First-principles data

With GGA-PBE, we obtain for SrTiO3 in R3m (+1.5% biaxial strain in the (11-20) plane) (remark: doubtful: the cells may differ in a second way, such as a distortion that only some of them made, so their differences needn't come from the stated change) an elastic strain energy of 4.385 meV per atom.
Calculations on BaSr2Sn3O9 (barium strontium tin oxide) in #123 ((001) biaxial strain, ε = +1.5%) with rigid-ion Morse (force field) yield an elastic strain energy of 5.687 meV per atom and a half-trace of the in-plane stress tensor (compression negative) of 4.312 GPa.
Calculations on Bi2Sb2Se3Te3 in #6 ((001) biaxial strain, ε = -0.5%) with PBE+D3(BJ) yield an elastic strain energy of 0.344 meV per atom and a half-trace of the in-plane stress tensor (compression negative) of -0.359 GPa.
Calculations on In2Al3P5 (indium aluminum phosphide) in #44 (ε_biax = +2% in the (100) plane, all other strains zero) with GFN1-xTB (tight binding) yield an elastic strain energy of 9.151 meV per atom and a half-trace of the in-plane stress tensor (compression negative) of 3.015 GPa.
Calculations on NaFeN (sodium iron nitride) in #186 ((10-10) biaxial strain, ε = -1%) with PET-OMat-S+D3(BJ) (machine-learned potential) yield an elastic strain energy of 0.804 meV per atom and a half-trace of the in-plane stress tensor (compression negative) of -1.169 GPa.
With PET-MAD-S 1.6 (machine-learned potential), we obtain for InGa3N2As2 in #6 ((001) biaxial strain, ε = +1.5%) an elastic strain energy of 4.703 meV per atom and a half-trace of the in-plane stress tensor (compression negative) of 2.771 GPa.
Calculations on a freestanding sheet of Mo2ReS3Se3 (under an in-plane biaxial strain of +0.75%) with r²SCAN yield an elastic strain energy of 1.402 meV per atom and an average in-plane stress σ2D (+ tensile, − compressive) of 1.121 N/m.
Calculations on the Co-Ni-Fe compound Co3NiFe4 in #229 ([001] axis strained uniaxially by -4.5%) with MACE-MPA-0 (machine-learned potential) yield an elastic strain energy of 10.64 meV per atom and a uniaxial stress (tension positive) of -6.725 GPa.
Calculations on the Fe-Mn-Ni compound FeMnNi in #42 ([100] axis strained uniaxially by +2%) with PET-OMat-S (machine-learned potential) (remark: doubtful: it relaxed to a cell whose proportions differ from the given one's by over 8%) yield an elastic strain energy of 0.966 meV per atom and a uniaxial stress (tension positive) of 1.489 GPa.
With PBE+D3(BJ), we obtain for HfPtS4 (hafnium platinum sulfide) in #10 ([100] axis strained uniaxially by +1%) an elastic strain energy of 0.160 meV per atom and a uniaxial stress (tension positive) of 0.357 GPa.
Calculations on strontium hexaboride in #221 ([110] axis strained uniaxially by -1.6%) with GGA-PBEsol yield an elastic strain energy of 1.886 meV per atom and a uniaxial stress (tension positive) of -3.560 GPa.
With PBE+D3(BJ), we obtain for Hf2S2SeTe in Pm (-1.5% uniaxial strain along [010], other dimensions held) an elastic strain energy of 2.168 meV per atom and a uniaxial stress (tension positive) of -1.730 GPa.
With PET-OMat-S (machine-learned potential), we obtain for La3Al3N2O6 in #8 ([001] axis strained uniaxially by +1.2%) an elastic strain energy of 1.106 meV per atom and a uniaxial stress (tension positive) of 1.871 GPa.
Calculations on β-silicon nitride ((0001) biaxial strain, ε = -0.8%) with GFN1-xTB (tight binding) yield an elastic strain energy of 1.864 meV per atom and a half-trace of the in-plane stress tensor (compression negative) of -3.322 GPa.
Calculations on Hf3Te4 (hafnium telluride) in #166 ((0001) biaxial strain, ε = -1.5%) with PBE+D3(BJ) (remark: doubtful) yield an elastic strain energy of 3.494 meV per atom.
With PET-MAD-S 1.6 (machine-learned potential), we obtain for RuIr3O8 in C2/m (+4.5% shear strain between [001] and [100]) an elastic strain energy of 15.18 meV per atom and a shear stress τ of 10.22 GPa.
With MACE-MPA-0 (machine-learned potential), we obtain for TaNbP2 (tantalum niobium phosphide) in #25 ((010) biaxial strain, ε = -1.5%) an elastic strain energy of 8.555 meV per atom and a half-trace of the in-plane stress tensor (compression negative) of -6.061 GPa.
Calculations on K3NbO8 (potassium niobium oxide) in #121 (ε_biax = +2% in the (110) plane, all other strains zero) with GGA-PBEsol yield an elastic strain energy of 1.556 meV per atom and a half-trace of the in-plane stress tensor (compression negative) of 1.209 GPa.
Calculations on a freestanding sheet of iron(II) iodide (under an in-plane biaxial strain of +2.4%) with SevenNet-l3i5 (machine-learned potential) yield an elastic strain energy of 6.512 meV per atom and an average in-plane stress σ2D (+ tensile, − compressive) of 0.883 N/m.
Calculations on ReTcB4 (rhenium technetium boride) in #12 ((001) biaxial strain, ε = -0.75%) with MACE-MPA-0 (machine-learned potential) yield an elastic strain energy of 2.159 meV per atom and a half-trace of the in-plane stress tensor (compression negative) of -5.212 GPa.
With Stillinger-Weber (force field), we obtain for Zn2SSe in #156 ((0001) biaxial strain, ε = -1.6%) an elastic strain energy of 4.761 meV per atom and a half-trace of the in-plane stress tensor (compression negative) of -2.328 GPa.
With PET-MAD-S 1.6 (machine-learned potential), we obtain for Ta5NbN3 in Cm (+2% biaxial strain in the (001) plane, other dimensions held) an elastic strain energy of 16.57 meV per atom and a half-trace of the in-plane stress tensor (compression negative) of 9.545 GPa.
Calculations on InGaPAs in Pm (+1.2% biaxial strain in the (100) plane) with LDA yield an elastic strain energy of 2.096 meV per atom and a half-trace of the in-plane stress tensor (compression negative) of 1.223 GPa.
With PW91, we obtain for chromium nitride in #139 ([110] axis strained uniaxially by -2.4%) (remark: doubtful: it includes the strain energy of another functional's geometry) an elastic strain energy of 8.510 meV per atom.
Calculations on AlGa5P6 in Cm (+2% biaxial strain in the (100) plane, other dimensions held) with GGA-PBE yield an elastic strain energy of 9.352 meV per atom and a half-trace of the in-plane stress tensor (compression negative) of 3.589 GPa.
Calculations on Li6O2ClBr in #123 (ε_biax = +2% in the (001) plane, all other strains zero) with LDA yield an elastic strain energy of 3.925 meV per atom and a half-trace of the in-plane stress tensor (compression negative) of 2.650 GPa.
Calculations on ZrNbN2 in P4/mmm (-3.6% biaxial strain in the (110) plane) with SevenNet-l3i5 (machine-learned potential) yield an elastic strain energy of 59.24 meV per atom and a half-trace of the in-plane stress tensor (compression negative) of -25.21 GPa.
Calculations on SiGe7 in #8 ((010) biaxial strain, ε = -2%) with r²SCAN yield an elastic strain energy of 11.11 meV per atom and a half-trace of the in-plane stress tensor (compression negative) of -3.902 GPa.
Calculations on TaNb3As2P2 in #8 ((001) biaxial strain, ε = -0.5%) with GGA-PBEsol yield an elastic strain energy of 0.776 meV per atom and a half-trace of the in-plane stress tensor (compression negative) of -1.474 GPa.
Calculations on IrSnO4 (iridium tin oxide) in #65 ((100) biaxial strain, ε = +3%) with GGA-PBE (remark: doubtful) yield an elastic strain energy of 30.89 meV per atom.
Calculations on pyrochlore La2Ti2O7 in Fd-3m (+3% biaxial strain in the (110) plane) with r²SCAN yield an elastic strain energy of 22.94 meV per atom and a half-trace of the in-plane stress tensor (compression negative) of 9.415 GPa.
With MACE-MPA-0 (machine-learned potential), we obtain for Pb3Ti2SnO9 (lead titanium tin oxide) in #8 (+4.5% shear, axes [001] and [010]) an elastic strain energy of 7.139 meV per atom and a shear stress τ of 1.623 GPa.